DFT results

formula	symmetry	case	functional	remark	result
interfacial Mn at coincident Cu(111)/Mo(110)	-	one solute atom per 1.11 nm², with Mo strained 0.3% and -1.7% to fit a 10:8 surface-cell match at 5.3° rotation	r²SCAN	not checked against measurements; an idealized interface, with no sites tried inside the Mo; the conductor would break within itself first	free-surface segregation energy from a substitutional site in bulk Cu (negative if bound) (solute on the Cu fracture surface) -0.13 eV
bare α-Al2O3(1-102)	-	ordered monolayer of the alcohol C10H5F17O (R-OH → RO* + H*, R = 1H,1H,2H,2H-perfluorodecyl, H* on a surface anion), 2.05 molecules per nm², 1 per cell	rev-vdW-DF2	this kind of calculation missed its lab check; such changes were mostly too negative	change in work function on coating (the step in the vacuum level, with no band bending) -0.88 eV
CCC* → C2* + C* on Ni(111)	-	-	RPBE//rev-vdW-DF2	the surface itself rearranges	activation barrier from the adsorbed reactant 1.58 eV
amorphous In-Ga-Zn oxide (In:Ga:Zn = 2:1:3)	-	O atom (neighbours Zn at 1.95 Å (which has 2 O), Zn at 2.06 Å (4 O), In at 2.23 Å (6 O), In at 2.28 Å (6 O); 3.77 Å from the defect) at an O vacancy holding one H (charge 0; as H on metal; the missing O was bonded to 1 In and 2 Zn; nearest metals Zn at 1.9 Å, In at 2.2 Å, Zn at 2.2 Å, In at 2.8 Å and Zn at 3.1 Å)	HSE06 on r2SCAN geometries	not checked against measurements; a learned potential made the glass; it may ionize in a larger cell; this form is never the stable one in HSE06	isotropic ¹⁷O hyperfine coupling -68.9 MHz; principal ¹⁷O hyperfine value (smallest in size) -59.3 MHz; principal ¹⁷O hyperfine value (middle in size) -59.7 MHz; principal ¹⁷O hyperfine value (largest in size) -87.7 MHz
titanium-doped GeO$_{2}$ in the rutile (P42/mnm) structure (Ti on 6.25% of Ge sites, 2.2×10²¹ Ti atoms per cm³)	-	periodically repeated neutral dopants, lattice constants fixed at the undoped r2SCAN values, no SOC	TASK on r2SCAN geometries	not checked against measurements	computed mean energy of the Ti d level in the gap (above the valence band edge) 3.16 eV; computed bottom of the Ti d level in the gap (above the valence band edge) 3.10 eV; computed top of the Ti d level in the gap (above the valence band edge) 3.21 eV; filling of the Ti d level in the gap 0.0 %; share on Ti of the Ti d level in the gap 87 %
one chlorine atom on free-standing single-layer hexagonal BN containing a single nitrogen vacancy	-	relaxed defect asymmetric between its two sides, one designated the upper	HSE06-D3(BJ) on r2SCAN+rVV10 geometries	barely checked against measurements	binding energy (at its deepest site, against the free atom, positive if bound) 4.70 eV; energy relative to ½ Cl2 (at its deepest site) -3.38 eV; energy relative to an adatom on the pristine sheet (at its deepest site) -4.20 eV
bixbyite In2O3	Ia-3	Zn on In's site next to Zn on In's site, charge -1, spin 1/2, on the In site with 6 O at a mean 2.18 Å and the In site with 6 O at a mean 2.19 Å, about C1 symmetry, nucleus: In with 6 O at 2.14 to 2.21 Å, 3.97 Å from the atom with the most spin	HSE	this charge is never the stable one	quadrupole coupling eQVzz/h of ¹¹⁵In 167 MHz; field-gradient asymmetry η 0.35; net spin on the atom (in its Voronoi cell) 0.000 electrons; net s spin on the atom (in its PAW sphere) -0.002 electrons; net d spin on the atom (in its PAW sphere) 0.001 electrons
intermediate, Si-Ge cleavage in SiH$_{3}$-GeH$_{3}$ by H2O with H$_{3}$PO$_{4}$ assistance (aq), cluster model of SiGe	-	3 further explicit waters, etchant at 1 mol/L, direct path with no adduct; at this point: with the bond broken and a new group on the center	B3LYP-D4/C-PCM	-	Si-Ge distance (bond to the leaving group) 4.266 Å; Si-O distance (new bond) 1.677 Å; angle between the new bond and the bond to the leaving group 41 degrees
P-4m2 phase of Si$_{3}$Ge with gallium substituted for 1.56% of its germanium atoms (1.9×10²⁰ dopants per cm³)	-	ordered alloy, neutral dopants in a periodic supercell, undoped r2SCAN lattice parameters, without SOC	TASK on r2SCAN geometries	the same calculation in HSE06 missed its lab check	optical effective mass of the holes 0.290 m_e; unscreened plasma energy 0.946 eV
interfacial Hf in the Cu(111)/Ti-TiN(111) coincidence interface (Ti-terminated TiN)	-	one solute per 0.66 nm² of interface, lattice-matched at 4:3 surface cells with a 30° twist, mismatch strain of -2.4% and -2.4% taken up by TiN	GGA-PBEsol	the same calculation in r2SCAN missed its lab check; an idealized interface, with no sites tried inside the TiN; the conductor would break within itself first	Rice-Wang change in the work of separation per solute atom (negative if embrittling) (solute on the Cu fracture surface) -0.10 eV
elementary step SiH$_{3}$Cl* → SiH$_{2}$Cl* + H* on NiSi$_{2}$(111) (Si termination) with PF$_{3}$ pre-adsorbed at 1.7 per nm²	-	1.15 nm² of surface per periodic cell	harmonic transition-state theory on rev-vdW-DF2	this method missed its lab check on clean surfaces' barriers	log10 of the forward rate constant in s⁻¹ (200 °C) 5.5; log10 of the forward rate constant in s⁻¹ (300 °C) 6.6; log10 of the forward rate constant in s⁻¹ (400 °C) 7.4; log10 of the reaction probability per collision from the gas (300 °C, if the layer doesn't block it) -5.8
missing aluminum atom near the interface of Al$_{0.25}$Ga$_{0.75}$N coherently grown on GaN(0001)	-	1.0 Å into Al$_{0.25}$Ga$_{0.75}$N from interface 2, the N-polarity (000$\bar{1}$) surface of GaN adjoining Al$_{0.25}$Ga$_{0.75}$N, 4 N first neighbours	HSE	one site in one model; this method missed its lab check	transition level above valence band of GaN (0/-1) 1.37 eV; transition level below conduction band of GaN (0/-1) 1.84 eV; transition level above valence band of Al0.25Ga0.75N (0/-1) 1.59 eV; transition level below conduction band of Al0.25Ga0.75N (0/-1) 2.12 eV; transition level above valence band of GaN (-1/-2) 1.76 eV; transition level below conduction band of GaN (-1/-2) 1.45 eV